We ran HSE12s+SOC on a (1 1 0)-oriented SrCa<sub>2</sub>Au surface in P4mm (d<sub>slab</sub> = 5.3 Å) and found that its work function φ is 2.6 eV.

When a (0 1 0)-oriented AgAlS<sub>2</sub> surface in Pna2<sub>1</sub> (d<sub>slab</sub> = 3.9 Å) is calculated with PET-MAD-S 1.6 (machine-learned potential), the E<sub>surf</sub> is 0.5 J m-2.

When a (0 0 1)-oriented SrAg<sub>2</sub>Te<sub>2</sub> surface in C2/c (d<sub>slab</sub> = 10.1 Å) is calculated with DFT (r2SCAN), the E<sub>vac</sub> − E<sub>VBM</sub> is 4.9 eV.

We ran TASK on RbMgP in P4/nmm and found that its calculated VBM–CBM gap is 3.4 eV.

We ran DFT (r2SCAN) on a (1 0 1)-oriented Sc<sub>5</sub>CoAg<sub>4</sub> surface in P4/mmm (d<sub>slab</sub> = 9.6 Å) and found that its D(E) averaged from about 0.2 eV below to about 0.2 eV above E<sub>F</sub> is 0.782 states/eV per atom, its spin polarization near the Fermi level is -3.47 % and its maximum local spin moment is 1.347 Bohr magnetons.

We ran hybrid DFT (HSE06) on LaRhP in I4<sub>1</sub>md (remark: doubtful: it includes the strain energy of another functional's geometry) and found that its formation energy is -1.5 eV atom⁻¹.

We ran TASK on the Bi<sub>Ge</sub> defect in GeSe<sub>2</sub> in I-42d (1 in every 16 substituted) and found that its total spin moment m<sub>s</sub> of the cell is 1 Bohr magnetons and its maximum local spin moment is 0.111 Bohr magnetons.

When a (1 1 0)-oriented Co<sub>2</sub>ZnSi surface in P4/mmm (d<sub>slab</sub> = 3.8 Å) is calculated with DFT (LDA), the calculated VBM–CBM gap is 0.0 eV.

When Au<sub>3</sub>CuSn<sub>3</sub> in R-3 is calculated with hybrid DFT (HSE06), the formation energy is 0.0 eV atom⁻¹.

When RbCrSe<sub>2</sub> in P-3m1 is calculated with HSEsol, the maximum local spin moment is 3.211 Bohr magnetons.

When a (110) slab of PdCuZnAl (film thickness ~11 Å) is calculated with BEEF-vdW, the work function φ is 4.9 eV.

We ran DFT-PBEsol on As substituting for S in LiAgAl2S4 in I-4 (1 in 16) and found that its substitutional energy is 2.7 eV.

We ran EAM (force field) on a (1 0 0)-oriented Pt<sub>2</sub>Pd<sub>2</sub>Ni<sub>5</sub> surface in C2/m (d<sub>slab</sub> = 10.4 Å) and found that its E<sub>surf</sub> is 1.9 J m-2.

When Ti<sub>4</sub>BiN<sub>2</sub>S in P-6m2 is calculated with DFT (r2SCAN), the cell parameter a is 3.249 Å, the lattice constant c is 12.02 Å, the mass density is 6.956 g cm⁻³, the average nearest-neighbour interatomic distance is 2.280 Å and the shortest nearest-neighbor distance is 2.112 Å.

When the Zn<sub>Al</sub> defect (next to 3 Ag and 9 Al) in AgCuAl<sub>2</sub> in P3m1 (1 in every 18 substituted) is calculated with DFT-PBEsol, the D(E) averaged from about 0.4 eV below to about 0.4 eV above E<sub>F</sub> is 0.291 states/eV per atom.

When CaCuCl<sub>4</sub> in I4/mcm is calculated with PBEsol+DMFT, the highest long-lived on-site d-electron moment in the paramagnetic (PM) phase is 0.124 Bohr magnetons, the largest instantaneous d-shell magnetic moment is 0.481 Bohr magnetons and the mass enhancement factor is 1.136.

When a neutral La vacancy (next to 4 Ag, 8 La and 1 Sr) in SrLa2Ag in P4mm (32-atom cell) is calculated with MGGAC, the D(E) averaged from about 0.4 eV below to about 0.4 eV above E<sub>F</sub> is 1.142 states/eV per atom.

We ran mBEEF on Sc<sub>4</sub>Ir<sub>3</sub> in R-3m (remark: doubtful: it includes the strain energy of another functional's geometry) and found that its formation energy is -0.9 eV atom⁻¹.

When the neutral Au<sub>i</sub> defect in NaAuO<sub>2</sub> in P2<sub>1</sub>/m (32-atom simulation cell, with respect to the elemental phases) is calculated with MACE-MPA-0 (machine-learned potential), the formation energy is 1.6 eV.

We ran DFT (r2SCAN) on the neutral O<sub>i</sub> defect in CdTiTeO<sub>6</sub> in P312 (supercell of 27 atoms) and found that its maximum atomic displacement in the host lattice is 0.539 Å.

We ran DFT (r2SCAN) on the As<sub>S</sub> defect in ordered Mg<sub>0.25</sub>Cd<sub>0.5</sub>Hg<sub>0.25</sub>S in I-42m (1 in every 16 substituted) (remark: doubtful) and found that its substitutional energy is 2.5 eV.

When a freestanding sheet of NbWS<sub>2</sub>Te<sub>2</sub> in Cm (2-layer-thick film) is calculated with rVV10, the cleavage energy E<sub>cl</sub> is 0.5 J m-2.

When Au substituting for Mg (next to 4 Ag and 4 Mg) in Mg2LaAg in F-43m (1 in 16) is calculated with r2SCAN-L, the D(E) averaged from about 0.4 eV below to about 0.4 eV above E<sub>F</sub> is 0.608 states/eV per atom.

When the neutral V<sub>Sn</sub> defect in PtSnTe in Pca2<sub>1</sub> (supercell of 24 atoms) is calculated with hybrid DFT (HSE06), the D(E) averaged from about 0.4 eV below to about 0.4 eV above E<sub>F</sub> is 0.168 states/eV per atom.